First-principles data

amorphous In-Zn-O with In:Zn = 2:1, In atom (bonded to 5 O; to 6 O without the defect; 1.80 Å from the defect) at an O vacancy with one H 3.7 Å away (charge -1; as H on metal; the missing O was bonded to 1 In and 2 Zn; the metals nearest to the vacant site are Zn at 1.7 Å, In at 1.8 Å, Zn at 1.8 Å, Zn at 3.0 Å and In at 3.4 Å) | r2SCAN (remark: such values missed their lab check, which had only other elements; a learned potential made the glass; it may ionize in a larger cell; metals trap two of the electrons, and in HSE06 such forms are almost never as stable as charge +1) | quadrupole coupling constant C_Q of ¹¹⁵In: 181 MHz | EFG asymmetry parameter η: 0.75
orthorhombic ZnMgO2 [#26], magnesium-site tungsten, ordered alloy | HSE06 | full width at half maximum of the emission band at 300 K for electron capture at charge +3: 0.75 eV
gas-phase dissociation In(OH)(Me-amd)2 → In(OH)(Me-amd) + Me-amd, Me-amd: N,N'-dimethylacetamidinato | ωB97M-V//ωB97X-D3(BJ) (remark: not checked against measurements) | BDE(0 K): 3.30 eV
amorphous In-Zn oxide (In:Zn = 5:1), O atom (neighbours Zn at 1.86 Å (which has 4 O), Zn at 2.01 Å (5 O), In at 2.12 Å (5 O), In at 2.27 Å (5 O); 2.72 Å from the defect) at an O vacancy (charge 0; the missing O was bonded to 2 In and 2 Zn; nearest metals In at 1.6 Å, Zn at 1.9 Å, In at 2.2 Å, Zn at 2.7 Å and In at 3.8 Å), 1 eV broadening, energy scale calibrated to ZnO's measured peak | r2SCAN with a full core hole (remark: not checked against measurements; a learned potential made the glass; it may ionize in a larger cell) | O K-edge XAS peak cross-section (1st of 2 peaks): 1.05 Mb | O K-edge absorption cross section at the 2nd of 2 peaks: 0.65 Mb
atomic H adsorbed on Si-terminated Mo3Si(110) precovered with 14.8 Si per nm², A = 1.35 nm² | rev-vdW-DF2 (remark: the surface itself rearranges; the layer has a lower arrangement that the search missed) | shortest H-Si distance (adsorbate H, surface Si): 1.50 Å
XeF2 on the unpassivated (111) face of bixbyite-phase Y2O3, molecular adsorbate, areal density 0.52 nm⁻² | r2SCAN+rVV10 (remark: at best metastable, as a reacted form is lower in r2SCAN+rVV10) | shortest adsorbate–surface F–Y distance: 2.53 Å | largest change in Xe–F bond distance upon adsorption: 0.029 Å
amorphous In-Ga-Zn oxide (In:Ga:Zn = 2:1:3), O atom (bonded to 1 In and 3 Zn; 3.80 Å from the defect) at interstitial H (charge -1; as a hydroxyl; nearest metals Ga at 2.3 Å, Zn at 2.6 Å, Ga at 2.6 Å, In at 2.8 Å and In at 2.8 Å) | HSE06 on r2SCAN geometries (remark: such values missed their lab check; a learned potential made the glass; metals trap two of the electrons, and in HSE06 such forms are almost never as stable as charge +1; includes a lasting rearrangement of the glass; the sign means little, as η is near 1) | ¹⁷O quadrupole coupling C_Q (eQV_zz/h): 1.99 MHz
adsorbed N atom on Cl-precovered Mo(110), Cl precoverage 8.9 × 10¹⁴ cm⁻², A = 1.12 nm² | optB88-vdW//rev-vdW-DF2 (remark: the same calculation in rev-vdW-DF2 missed its lab check on clean surfaces; the layer rearranges into a higher form than its reference, and a lower one may exist) | formation energy w.r.t. NH3(g) + H2(g): -0.17 eV | ΔΔE_ads vs. clean surface (positive = weaker binding): 0.84 eV